First-principles data

We ran DFT-r2SCAN on Y5NiRh4 (P4/mmm) and found that its width of hyperbolic range is 0.00 eV and its mean interband ε2 from 800 to 2500 nm is 32.

When monoclinic Ca$_{2}$PtZn (No. 11) is calculated with DFT-r2SCAN, the width of hyperbolic range is 0.00 eV and the mean interband ε2 from 800 to 2500 nm is 25.

When tetragonal Mg$_{2}$PtAu (No. 123) is calculated with DFT-r2SCAN, the width of hyperbolic range is 0.00 eV and the mean interband ε2 from 800 to 2500 nm is 38.

When orthorhombic YHfCu$_{10}$ (No. 47) is calculated with DFT-r2SCAN, the width of hyperbolic range is 0.00 eV and the mean interband ε2 from 800 to 2500 nm is 45.

We ran DFT-r2SCAN on Mg2RhPt3Si4 (P-4m2) and found that its width of hyperbolic range is 0.00 eV and its mean interband ε2 from 800 to 2500 nm is 36.

When orthorhombic SrMg$_{5}$In$_{6}$ (No. 65) is calculated with DFT-r2SCAN, the width of hyperbolic range is 0.00 eV and the mean interband ε2 from 800 to 2500 nm is 57.

When hexagonal Cu$_{10}$Ge$_{3}$ (No. 176) is calculated with DFT-r2SCAN, the width of hyperbolic range is 0.00 eV and the mean interband ε2 from 800 to 2500 nm is 36.

We ran DFT-r2SCAN on monoclinic La$_{2}$YHfP$_{4}$ (No. 10) and found that its width of hyperbolic range is 0.00 eV and its mean interband ε2 from 800 to 2500 nm is 2.2.